DFT results

| Compound | Space group | Case | Method | Remark | Isotropic component of the tin-119 hyperfine tensor [MHz] | Axial component b of the tin-119 hyperfine tensor (A∥ = A_iso + 2b) [MHz] |
|---|---|---|---|---|---|---|
| rutile SnO2 | P42/mnm | Sc on Sn's site, charge 0, spin 1/2, about Cs symmetry, nucleus: Sn with 6 O at 2.00 to 2.16 Å, 2.16 Å from the atom with the most spin | PBEsol on HSE06 geometries | the isotropic part lacks core polarization | 132 | 2.82 |